DFT results

| crystal | space group | system | functional | result |
|---|---|---|---|---|
| Ca2 Pt3 Rh1 | No. 166 | +2.25% shear strain between [1-100] and [0001] | r²SCAN | lowest optical-branch frequency at the BZ center (negative for an imaginary mode) 79.20 1/cm |
| Ag2 I6 Te1 | No. 162 | - | HSE06+D3 | computed lowest direct bandgap 2.147 eV |
| Mo1 Ta8 W3 | No. 71 | at 8 GPa | GGA-PBEsol | volume 16.3 Å3/atom |
| Be4 Cs1 P3 | No. 123 | - | TASK | conduction-band effective mass 0.29 m0 |